Relaxed structures from a DFT study of interstitial O near the interface of amorphous HfO2 on amorphous InGaZn4O7

They can include metastable forms and reference structures, such as a clean host or a free molecule. Learned potentials proposed many of the starting structures, and made any amorphous part.

A periodic cell (Ga11Hf40In11O158Zn44, charge -1, net moment 1 μB), relaxed in r2SCAN:
264
Lattice="11 0 0 0 11 0 0 0 26.5684" pbc="T T T"
O 4.478 8.586 0.056
O 3.374 1.812 0.338
O 2.962 6.456 0.583
O 10.952 7.11 0.588
In 1.52 2.571 0.873
O 6.786 8.998 0.928
O 9.734 9.519 0.956
O 1.903 10.089 1.044
Zn 0.084 10.903 1
Zn 7.339 7.168 1.145
Zn 2.875 8.458 1.265
O 5.206 0.02 1.401
Zn 5.843 1.86 1.448
O 1.315 4.524 1.417
O 6.181 5.613 1.369
In 7.976 10.558 1.586
Zn 3.319 0.304 1.859
Zn 4.371 6.015 1.916
O 10.784 1.638 1.989
Zn 10.169 7.944 2.215
O 7.72 1.5 2.3
Zn 5.476 9.265 2.454
O 5.28 3.302 2.593
O 2.457 1.847 2.738
Ga 9.237 2.403 2.739
O 8.828 4.167 2.693
Zn 6.844 4.378 2.745
O 4.189 7.875 2.735
O 8.411 7.297 2.818
Zn 1.431 5.232 3.18
O 3.417 5.508 3.616
O 7.022 10.007 3.575
O 0.081 6.544 3.677
Zn 0.844 1.945 3.792
In 3.635 3.249 3.795
O 10.264 9.198 3.938
O 3.98 10.573 3.855
In 8.99 5.74 4.141
Zn 5.731 0.269 4.372
Ga 3.675 7.198 4.442
Zn 8.166 8.713 4.436
O 9.894 1.904 4.499
O 1.613 3.665 4.464
O 2.189 8.394 4.6
O 7.032 4.901 4.654
Zn 10.126 10.96 4.721
Ga 0.402 7.979 4.803
O 1.235 0.32 5.128
O 4.955 2.088 5.061
Ga 2.751 10.117 5.094
Zn 6.291 3.388 5.506
O 5.024 7.453 5.649
O 8.206 7.237 5.687
O 9.951 4.98 5.884
Zn 0.936 4.727 5.963
Zn 9.499 3.081 6.111
Zn 6.466 6.183 6.102
O 8.887 10.447 6.118
O 6.006 10.881 6.359
O 2.214 6.06 6.467
O 0.019 7.955 6.591
Ga 1.148 1.363 6.675
O 7.719 2.451 6.745
Zn 4.63 1.276 6.787
Zn 5.335 9.026 6.751
O 3.374 9.701 6.821
Ga 7.663 0.535 6.944
O 0.372 2.988 6.941
O 5.316 4.556 6.907
In 9.409 6.599 7.337
Zn 10.152 9.591 7.376
O 2.812 1.237 7.455
Zn 3.651 5.291 7.498
Zn 1.833 7.535 7.691
O 0.118 0.277 7.753
O 7.607 5.537 7.997
O 6.327 8.355 8.341
In 6.562 3.668 8.432
Ga 2.668 10.474 8.446
O 5.233 2.023 8.502
Zn 0.631 3.899 8.723
O 10.69 5.604 8.721
O 7.699 0.278 8.755
O 9.389 8.406 8.768
O 1.493 9.071 8.834
O 2.586 4.141 8.937
O 3.502 6.895 8.898
Zn 3.313 2.36 9.224
Ga 0.251 0.933 9.477
Zn 4.627 8.368 9.463
Zn 5.748 0.563 9.641
In 6.725 6.466 9.633
O 4.203 10.264 9.585
O 10.674 2.603 9.824
In 7.697 9.349 9.814
O 2.047 0.752 9.861
O 5.361 4.88 10.055
In 10.962 8.957 10.323
Zn 8.285 1.353 10.438
O 7.382 3.115 10.408
O 10.108 10.883 10.407
In 3.311 5.5 10.478
Ga 10.287 5.927 10.464
O 8.439 6.121 10.885
O 6.059 8.008 10.866
O 4.103 2.086 11.042
O 0.556 7.115 11.06
O 6.912 10.992 11.105
Zn 5.601 3.342 11.388
O 8.947 8.863 11.505
In 3.341 10.972 11.537
Zn 8.43 4.263 11.636
O 10.432 4.555 11.709
Zn 10.773 2.629 11.788
O 1.598 9.771 11.914
O 2.301 4.588 12.093
O 3.738 6.879 12.116
Zn 2.087 7.937 12.175
O 9.092 1.593 12.31
Zn 9.412 10.62 12.267
Zn 2.764 2.658 12.384
Zn 8.339 7.38 12.565
Ga 5.187 7.94 12.607
O 4.735 9.731 12.579
O 1.047 1.798 12.937
Zn 6.394 10.778 12.959
Zn 0.577 5.436 13.068
O 5.17 4.008 13.182
O 6.585 7.009 13.417
O 3.745 0.917 13.467
O 8.201 4.089 13.553
Zn 3.498 5.103 13.639
Zn 1.065 10.839 13.686
O 6.556 1.612 13.791
O 1.419 7.091 13.773
Ga 8.291 2.263 13.898
O 9.584 6.629 13.887
O 10.239 9.939 13.868
Zn 6.511 5.074 13.993
O 7.22 9.575 14.264
O 2.978 3.186 14.361
Zn 10.774 8.092 14.353
O 10.946 4.231 14.596
Zn 4.104 10.247 14.607
Hf 4.823 2.228 14.692
O 4.563 8.193 14.706
O 2.214 9.69 14.864
Hf 1.161 2.669 14.965
O 9.353 1.495 15.188
Hf 9.306 5.205 15.344
Hf 2.615 7.682 15.418
Hf 8.79 10.311 15.377
O 3.147 5.734 15.464
Hf 6.565 7.833 15.526
O 1.02 0.827 15.564
O 7.314 5.88 15.611
O 4.789 0.673 16.028
O 5.133 3.742 16.07
O 8.511 8.327 16.116
O 8.18 3.703 16.197
O 0.693 7.878 16.159
O 7.55 0.442 16.523
O 10.314 9.948 16.592
O 1.873 3.308 16.748
Hf 1.367 10.259 16.855
O 5.445 6.569 17.001
O 5.926 9.103 16.993
O 9.854 5.993 17.11
Hf 3.441 4.608 17.172
O 2.952 8.756 17.172
Hf 8.745 2.037 17.265
Hf 6.655 4.712 17.4
Hf 10.156 8.009 17.477
Hf 5.883 0.08 17.671
O 10.266 3.457 17.934
O 2.026 0.69 18.024
O 10.226 0.982 18.234
Hf 4.539 7.922 18.166
O 7.332 2.945 18.402
O 3.042 6.233 18.354
Hf 0.963 2.288 18.457
O 4.974 4.297 18.531
O 0.413 9.366 18.625
O 7.761 5.864 18.771
O 8.801 8.673 18.914
O 7.602 0.401 18.984
O 4.787 9.863 18.96
O 2.476 3.749 19.082
Hf 9.703 5.066 19.149
O 5.1 1.468 19.171
O 0.317 6.817 19.305
Hf 9.435 10.634 19.585
O 5.653 7.379 19.815
Hf 4.237 3.181 20.092
Hf 1.905 5.589 20.091
Hf 7.728 7.552 20.201
O 0.757 1.791 20.391
Hf 7.34 2.05 20.407
O 8.814 3.663 20.412
O 0.228 4.403 20.357
Hf 1.117 8.728 20.369
Hf 4.42 10.957 20.561
O 2.477 10.242 20.651
O 9.13 1.188 20.85
O 2.753 7.488 20.759
O 9.115 6.358 20.943
O 10.943 10.294 21.036
O 5.954 3.479 21.07
O 3.428 1.628 21.248
O 3.466 4.792 21.28
O 8.432 9.512 21.27
O 6.256 0.503 21.384
Hf 10.315 2.803 21.488
Hf 4.729 7.364 21.674
O 4.86 9.412 21.824
Hf 1.642 0.693 21.904
O 6.825 7.878 22.083
O 0.048 7.977 22.072
O 1.294 5.813 22.334
Hf 6.784 9.943 22.533
O 1.396 2.972 22.578
O 7.686 2.483 22.67
O 5.694 5.885 22.679
Hf 10.062 6.102 22.714
O 10.803 1.044 22.927
Hf 10.031 9.868 22.872
Hf 6.397 4.026 23.012
O 10.235 4.06 23.111
O 1.523 9.728 23.122
Hf 2.667 4.35 23.205
Hf 1.653 7.63 23.431
O 3.689 7.576 23.404
O 8.196 5.459 23.516
O 8.334 10.812 23.549
O 4.527 3.412 23.599
O 9.014 8.052 23.676
O 2.297 1.007 23.886
Hf 7.115 7.088 24.09
O 5.732 0.774 24.349
O 6.266 8.97 24.401
Hf 0.453 2.406 24.455
Hf 7.732 1.463 24.57
O 0.006 6.74 24.564
O 2.431 5.819 24.676
Zn 9.111 4.11 24.88
O 10.676 9.765 24.868
Hf 3.975 1.823 24.959
O 2.296 3.29 25.027
O 7.161 3.56 24.997
O 9.512 2.128 25.073
Hf 1.818 10.378 25.133
O 5.646 6.16 25.261
O 2.06 8.338 25.329
Hf 3.927 7.155 25.428
O 3.757 10.749 25.463
O 10.933 4.152 25.708
Hf 9.879 8.116 25.7
O 8.176 7.096 25.928
O 0.819 1.036 26.044
Hf 5.66 10.172 25.971
O 7.395 0.341 26.267
Zn 6.061 4.549 26.294
Hf 1.088 5.681 26.298
O 5.274 2.788 26.356

A periodic cell (Ga11Hf40In11O158Zn44, charge -2), relaxed in r2SCAN:
264
Lattice="11 0 0 0 11 0 0 0 26.5684" pbc="T T T"
O 4.443 8.571 0.041
O 3.402 2.019 0.392
O 2.98 6.423 0.555
O 10.96 7.101 0.583
In 1.494 2.572 0.89
O 9.727 9.49 0.95
O 6.74 8.938 0.979
O 1.893 10.071 1.018
Zn 0.073 10.878 0.967
Zn 7.314 7.112 1.111
Zn 2.863 8.432 1.238
O 6.181 5.526 1.305
Zn 5.816 1.833 1.353
O 1.312 4.533 1.436
O 5.19 10.987 1.429
In 7.952 10.502 1.589
Zn 3.301 0.359 1.661
Zn 4.381 5.966 1.882
O 10.784 1.61 1.978
Zn 10.158 7.907 2.202
O 7.719 1.453 2.289
O 5.267 3.266 2.502
Zn 5.422 9.27 2.504
Ga 9.231 2.35 2.732
O 8.826 4.115 2.693
Zn 6.841 4.323 2.713
O 4.177 7.82 2.711
O 2.449 1.76 2.76
O 8.407 7.238 2.798
Zn 1.449 5.208 3.202
O 3.441 5.458 3.608
O 7.042 9.979 3.593
In 3.643 3.19 3.74
O 0.077 6.505 3.686
Zn 0.844 1.893 3.799
O 10.248 9.155 3.936
O 4.056 10.468 3.936
In 8.993 5.69 4.129
Zn 5.766 0.257 4.38
Ga 3.684 7.162 4.416
Zn 8.155 8.643 4.396
O 9.9 1.86 4.497
O 1.624 3.62 4.459
O 7.016 4.879 4.62
O 2.186 8.347 4.594
Zn 10.113 10.914 4.721
Ga 0.397 7.946 4.801
O 4.979 2.076 5.036
O 1.238 0.26 5.141
Ga 2.763 10.063 5.109
Zn 6.303 3.376 5.507
O 5.022 7.427 5.639
O 8.211 7.196 5.677
O 9.954 4.942 5.884
Zn 0.946 4.689 5.953
Zn 9.511 3.041 6.108
Zn 6.465 6.161 6.082
O 8.9 10.442 6.148
O 6.003 10.867 6.385
O 2.207 6.034 6.468
O 0.022 7.937 6.593
Ga 1.158 1.322 6.673
O 7.724 2.435 6.748
Zn 5.323 9.005 6.743
Zn 4.641 1.279 6.771
O 0.384 2.951 6.94
O 5.324 4.542 6.904
O 3.336 9.608 6.855
Ga 7.664 0.519 6.96
In 9.415 6.575 7.333
O 2.829 1.194 7.443
Zn 10.159 9.57 7.39
Zn 3.654 5.276 7.487
Zn 1.867 7.552 7.662
O 0.137 0.25 7.771
O 7.611 5.525 8
O 6.324 8.346 8.339
In 6.566 3.661 8.437
O 5.235 2.016 8.496
Ga 2.661 10.45 8.458
Zn 0.635 3.882 8.717
O 10.677 5.576 8.726
O 7.699 0.272 8.771
O 9.384 8.387 8.777
O 2.59 4.125 8.927
O 3.509 6.885 8.887
O 1.487 9.049 8.859
Zn 3.317 2.345 9.218
Ga 0.251 0.923 9.488
Zn 4.627 8.36 9.466
Zn 5.742 0.557 9.644
In 6.725 6.463 9.629
O 4.201 10.255 9.592
O 10.674 2.595 9.823
In 7.69 9.34 9.822
O 2.052 0.749 9.861
O 5.36 4.876 10.05
In 10.953 8.944 10.338
O 7.379 3.112 10.414
O 10.107 10.878 10.42
Zn 8.276 1.348 10.456
In 3.307 5.496 10.469
Ga 10.277 5.912 10.464
O 8.431 6.116 10.89
O 6.058 8.003 10.869
O 4.104 2.086 11.039
O 0.54 7.1 11.075
O 6.903 10.989 11.113
Zn 5.597 3.345 11.393
O 8.941 8.858 11.512
In 3.338 10.968 11.542
Zn 8.415 4.263 11.653
O 10.418 4.547 11.716
Zn 10.756 2.625 11.791
O 1.594 9.765 11.914
O 2.29 4.59 12.077
O 3.734 6.882 12.107
Zn 2.081 7.933 12.188
O 9.079 1.592 12.326
Zn 9.4 10.617 12.278
Zn 2.754 2.659 12.374
Zn 8.338 7.375 12.579
Ga 5.181 7.94 12.618
O 4.737 9.732 12.577
O 1.039 1.792 12.923
Zn 6.388 10.788 12.972
Zn 0.545 5.455 13.078
O 5.159 4.019 13.178
O 6.582 7.011 13.424
O 3.735 0.915 13.462
O 8.184 4.091 13.565
Zn 3.48 5.109 13.624
Zn 1.063 10.832 13.687
O 6.548 1.624 13.796
O 1.415 7.096 13.787
Ga 8.287 2.268 13.928
O 9.59 6.626 13.895
O 10.236 9.938 13.871
Zn 6.496 5.074 14.018
O 2.96 3.188 14.346
O 7.233 9.588 14.262
Zn 10.77 8.095 14.384
O 10.928 4.231 14.594
Zn 4.097 10.25 14.612
Hf 4.809 2.241 14.69
O 4.562 8.2 14.701
O 2.21 9.68 14.86
Hf 1.141 2.665 14.954
O 9.37 1.507 15.203
Hf 9.299 5.207 15.368
O 3.146 5.74 15.443
Hf 2.614 7.689 15.441
Hf 8.797 10.325 15.39
O 1.037 0.821 15.547
Hf 6.568 7.85 15.535
O 7.316 5.892 15.618
O 4.775 0.68 16.02
O 5.114 3.747 16.056
O 8.513 8.342 16.126
O 8.172 3.703 16.21
O 0.696 7.873 16.182
O 7.539 0.467 16.505
O 10.333 9.95 16.585
O 1.844 3.322 16.728
Hf 1.377 10.279 16.869
O 5.446 6.605 16.994
O 5.923 9.13 16.985
O 9.854 6.012 17.117
Hf 3.426 4.617 17.154
O 2.961 8.792 17.175
Hf 8.722 2.046 17.317
Hf 6.661 4.753 17.427
Hf 10.164 8.03 17.509
Hf 5.877 0.11 17.662
O 2.03 0.725 18.015
O 10.239 3.476 17.986
O 10.242 0.994 18.223
Hf 4.542 7.943 18.178
O 3.041 6.26 18.314
O 7.345 3.019 18.448
Hf 0.953 2.315 18.458
O 4.959 4.334 18.509
O 0.412 9.406 18.643
O 7.749 5.895 18.753
O 8.79 8.76 18.905
O 7.638 0.508 18.952
O 4.796 9.891 18.951
O 5.069 1.5 19.118
O 2.46 3.787 19.052
Hf 9.661 5.119 19.173
O 0.322 6.863 19.281
Hf 9.446 10.681 19.614
O 5.679 7.46 19.825
Hf 4.231 3.212 20.07
Hf 1.907 5.626 20.083
Hf 7.731 7.715 20.276
O 0.766 1.832 20.393
Hf 7.345 2.104 20.448
O 0.218 4.468 20.383
Hf 1.119 8.766 20.389
Hf 4.404 0.006 20.532
O 8.805 3.745 20.496
O 2.462 10.29 20.609
O 2.781 7.529 20.698
O 9.15 1.263 20.863
O 9.143 6.482 20.872
O 5.945 3.547 21.031
O 10.945 10.336 21.062
O 3.423 1.67 21.237
O 6.248 0.534 21.314
O 3.432 4.763 21.259
O 8.432 9.592 21.279
Hf 10.348 2.861 21.503
Hf 4.726 7.493 21.68
Hf 1.653 0.707 21.916
O 4.784 9.524 21.873
O 0.051 8.013 22.083
O 6.793 8.027 22.125
O 1.329 5.852 22.316
O 1.374 2.989 22.592
O 5.632 5.972 22.626
O 7.556 2.465 22.695
Hf 10.04 6.153 22.674
Hf 6.662 10.126 22.695
O 10.815 1.054 22.935
Hf 9.949 9.951 22.883
Hf 6.428 4.134 22.962
O 10.223 4.117 23.141
O 1.624 9.732 23.109
Hf 2.679 4.363 23.189
O 8.146 5.584 23.236
O 3.656 7.601 23.398
Hf 1.63 7.65 23.451
O 4.579 3.475 23.646
O 8.322 10.896 23.596
O 9.008 8.095 23.694
O 2.331 1.014 23.884
Hf 7.117 7.104 24.076
O 5.794 0.497 24.156
Hf 0.457 2.365 24.47
O 6.156 8.876 24.454
O 10.987 6.714 24.563
Hf 7.574 1.597 24.697
O 2.437 5.816 24.668
O 10.717 9.756 24.844
O 7.357 3.809 24.881
Zn 9.23 4.11 24.915
Hf 3.981 1.911 25.05
O 9.478 2.092 25.049
O 2.334 3.279 24.995
Hf 1.856 10.377 25.115
O 5.65 6.092 25.235
O 2.055 8.332 25.348
Hf 3.965 7.133 25.388
O 3.772 10.854 25.563
O 0.004 4.093 25.749
Hf 9.886 8.122 25.686
O 8.189 7.075 25.909
O 0.833 1.016 26.035
Hf 5.65 10.137 25.982
O 5.779 2.413 26.053
O 7.418 0.209 26.24
Zn 6.107 4.408 26.242
Hf 1.117 5.687 26.307

A periodic cell (Ga11Hf40In11O158Zn44, charge -2), relaxed in r2SCAN:
264
Lattice="11 0 0 0 11 0 0 0 26.5684" pbc="T T T"
O 4.385 8.592 0.148
O 3.563 2.394 0.341
O 2.957 6.45 0.598
O 10.973 7.155 0.566
In 1.63 2.483 0.92
O 6.773 8.935 0.934
O 9.723 9.535 0.891
Zn 0.165 10.839 0.995
Zn 7.355 7.088 1.103
Zn 5.292 1.893 1.246
O 6.205 5.506 1.32
Zn 2.8 8.369 1.326
O 1.289 4.464 1.415
O 5.139 10.975 1.536
O 1.817 9.963 1.555
In 7.937 10.557 1.554
Zn 4.409 5.97 1.891
O 10.915 1.589 2.002
Zn 3.294 0.013 2.246
Zn 10.171 7.967 2.17
O 7.869 1.365 2.487
Zn 5.527 9.12 2.476
O 5.326 3.249 2.568
O 8.91 4.083 2.68
Zn 6.937 4.234 2.662
O 2.586 1.762 2.763
Ga 9.355 2.322 2.759
O 8.445 7.226 2.777
O 4.22 7.783 2.792
Zn 1.46 5.156 3.175
O 3.447 5.43 3.602
O 7.012 9.894 3.587
O 0.11 6.467 3.678
Zn 0.953 1.844 3.809
In 3.708 3.226 3.811
O 10.254 9.132 3.928
In 9.039 5.67 4.104
O 4.027 10.484 4.065
Zn 5.817 0.238 4.338
Zn 8.182 8.617 4.388
O 10.021 1.855 4.536
O 1.674 3.591 4.47
Ga 3.684 7.099 4.478
O 7.073 4.843 4.594
O 2.199 8.307 4.621
Zn 10.12 10.903 4.698
Ga 0.404 7.916 4.78
O 5.035 2.041 5.043
O 1.254 0.218 5.162
Ga 2.738 9.996 5.208
Zn 6.382 3.331 5.473
O 8.245 7.165 5.664
O 5.04 7.367 5.685
Zn 0.989 4.684 5.947
O 9.997 4.925 5.879
Zn 9.56 3.025 6.114
Zn 6.509 6.111 6.058
O 8.91 10.409 6.128
O 2.279 6.036 6.414
O 6.016 10.826 6.379
O 0.053 7.919 6.582
Ga 1.165 1.301 6.679
O 7.764 2.402 6.745
Zn 5.368 8.967 6.73
Zn 4.668 1.25 6.762
Ga 7.68 0.484 6.949
O 5.346 4.492 6.872
O 3.32 9.48 6.92
O 0.438 2.946 6.954
In 9.444 6.551 7.32
O 2.85 1.116 7.426
Zn 10.176 9.545 7.373
Zn 3.695 5.264 7.475
Zn 1.951 7.596 7.601
O 0.12 0.244 7.769
O 7.623 5.501 7.981
O 6.345 8.327 8.346
In 6.581 3.632 8.413
O 5.24 1.991 8.493
Ga 2.665 10.425 8.486
Zn 0.653 3.866 8.726
O 10.679 5.547 8.727
O 7.704 0.248 8.764
O 9.394 8.37 8.768
O 2.612 4.108 8.909
O 3.527 6.871 8.873
O 1.478 9.036 8.869
Zn 3.327 2.324 9.205
Ga 0.246 0.907 9.487
Zn 4.638 8.347 9.46
Zn 5.75 0.534 9.64
In 6.727 6.445 9.603
O 4.205 10.238 9.609
O 10.675 2.581 9.824
In 7.7 9.322 9.816
O 2.05 0.743 9.857
O 5.363 4.859 10.031
In 10.945 8.925 10.331
Zn 8.28 1.322 10.45
O 7.375 3.084 10.398
O 10.105 10.867 10.428
In 3.311 5.483 10.453
Ga 10.272 5.894 10.459
O 8.423 6.1 10.875
O 6.057 7.978 10.864
O 4.093 2.069 11.037
O 0.526 7.083 11.083
O 6.906 10.967 11.11
Zn 5.59 3.325 11.37
O 8.94 8.846 11.51
In 3.331 10.955 11.545
Zn 8.403 4.243 11.629
O 10.402 4.529 11.714
Zn 10.737 2.607 11.789
O 1.587 9.752 11.915
O 2.271 4.579 12.05
O 3.723 6.866 12.103
Zn 2.066 7.915 12.181
O 9.067 1.571 12.329
Zn 9.399 10.599 12.289
Zn 2.73 2.651 12.353
Zn 8.316 7.361 12.555
Ga 5.172 7.93 12.602
O 4.732 9.723 12.578
O 1.021 1.764 12.919
Zn 6.389 10.77 12.969
Zn 0.531 5.444 13.067
O 5.131 4.002 13.151
O 6.569 7.009 13.415
O 3.701 0.898 13.463
O 8.154 4.071 13.539
Zn 3.456 5.094 13.602
Zn 1.052 10.809 13.684
O 6.525 1.61 13.79
O 1.399 7.085 13.785
Ga 8.265 2.248 13.923
O 9.576 6.613 13.86
O 10.223 9.92 13.894
Zn 6.463 5.069 13.971
O 2.926 3.177 14.324
O 7.213 9.581 14.279
Zn 10.749 8.07 14.388
O 10.907 4.204 14.579
Zn 4.09 10.239 14.612
Hf 4.78 2.226 14.672
O 4.546 8.189 14.696
Hf 1.114 2.633 14.931
O 2.197 9.674 14.858
O 9.349 1.487 15.2
Hf 9.258 5.188 15.312
O 3.11 5.728 15.423
Hf 2.61 7.685 15.429
Hf 8.785 10.289 15.413
Hf 6.546 7.832 15.541
O 1.003 0.801 15.571
O 7.265 5.86 15.588
O 4.761 0.672 16.013
O 5.054 3.74 16.024
O 8.495 8.309 16.117
O 8.155 3.674 16.181
O 0.687 7.891 16.182
O 7.531 0.445 16.524
O 10.3 9.928 16.65
O 1.827 3.282 16.72
Hf 1.349 10.229 16.868
O 9.813 5.985 17.038
O 5.401 6.596 16.986
O 5.905 9.115 17.001
Hf 3.36 4.626 17.13
O 2.962 8.781 17.159
Hf 8.696 2.035 17.294
Hf 6.606 4.707 17.37
Hf 10.162 7.967 17.53
Hf 5.85 0.099 17.667
O 1.999 0.669 18.033
O 10.226 3.475 18.041
O 10.198 0.983 18.236
Hf 4.519 7.934 18.188
O 2.994 6.265 18.311
Hf 0.921 2.269 18.416
O 7.28 2.957 18.396
O 4.882 4.312 18.465
O 7.706 5.805 18.647
O 0.446 9.306 18.687
O 8.77 8.744 18.899
O 7.572 0.45 18.981
O 4.763 9.894 18.967
O 5.063 1.508 19.13
O 2.315 3.836 19.076
Hf 9.574 5.123 19.126
O 0.188 6.696 19.147
Hf 9.383 10.658 19.612
O 5.659 7.468 19.848
Hf 4.158 3.259 20.051
Hf 1.839 5.668 20.071
Hf 7.679 7.82 20.337
O 0.674 1.931 20.375
Hf 7.26 2.084 20.424
Hf 4.375 0.043 20.529
O 8.717 3.705 20.472
Hf 1.131 8.893 20.492
O 2.421 10.402 20.583
O 10.995 4.684 20.683
O 2.728 7.549 20.658
O 8.997 6.477 20.817
O 9.056 1.222 20.886
O 5.877 3.545 21.001
O 10.88 10.403 21.084
O 3.363 1.731 21.162
O 3.395 4.797 21.253
O 8.395 9.597 21.273
O 6.177 0.553 21.377
Hf 10.217 2.816 21.512
Hf 4.693 7.509 21.708
Hf 1.611 0.814 21.892
O 4.696 9.538 21.881
O 10.971 7.954 22.037
O 6.722 8.111 22.179
O 1.373 5.868 22.357
Hf 10.177 5.961 22.388
O 1.332 2.985 22.591
O 5.729 6.006 22.622
O 7.524 2.519 22.683
Hf 6.529 10.169 22.81
Hf 6.337 4.13 22.93
Hf 9.816 10.062 22.915
O 10.787 1.079 23.008
O 1.608 9.703 22.968
O 10.169 3.981 23.191
Hf 2.619 4.373 23.213
O 8.359 5.767 23.311
O 3.584 7.502 23.374
O 8.214 0.066 23.544
Hf 1.535 7.663 23.478
O 4.518 3.498 23.62
O 2.553 0.951 23.716
O 8.756 8.49 23.896
Hf 7.116 7.149 24.107
O 5.658 0.518 24.208
Hf 0.271 2.506 24.514
O 10.898 6.802 24.482
O 5.959 8.867 24.515
Hf 7.526 1.685 24.739
O 2.38 5.826 24.74
O 7.286 3.929 24.798
O 10.768 9.799 24.782
Zn 9.112 4.443 24.884
Hf 1.849 10.453 24.92
Hf 3.974 1.932 25.015
O 2.21 3.243 24.958
O 9.377 2.163 25.188
O 5.601 6.152 25.259
O 2.092 8.456 25.31
Hf 3.923 7.198 25.41
O 10.858 4.234 25.713
Hf 9.842 8.192 25.656
O 3.647 10.954 25.747
O 8.227 6.982 25.912
O 0.891 1.021 26
O 5.835 2.446 25.991
Hf 5.546 10.169 26.06
O 7.336 0.215 26.221
Zn 6.076 4.453 26.23
Hf 1.07 5.682 26.359
